Calculated properties

Within SevenNet-l3i5 (machine-learned potential), Ti2ZrSnO8 (I-4) (remark: doubtful: the cell and its end members may not have kept one structure) is found to have an energy of mixing from TiZrO4 and TiSnO4 in the I41/a structure of 2.378 meV/atom.